Calculated properties

## fluorine substituting for oxygen in amorphous indium gallium oxide with In:Ga = 1:1, charge -1, as a fluoride ion, with two electrons trapped near it, with F bonded to Ga at 1.94 Å, In at 2.23 Å
r2SCAN results
remark: a learned potential made the glass; in a larger cell the conduction band may take its electrons
highest harmonic wavenumber of the defect with the host atoms frozen: 389 cm^-1
AIM charge q(F) of that atom: -0.81 e

## F on O's site in amorphous In-Ga-Zn oxide (In:Ga:Zn = 1:1:2), charge -1, as a fluoride ion, with two electrons trapped near it, with F bonded to Zn at 1.96 Å, In at 2.14 Å
r2SCAN results
remark: a learned potential made the glass
highest harmonic wavenumber of the defect with the host atoms frozen: 413 cm^-1
AIM charge q(F) of that atom: -0.80 e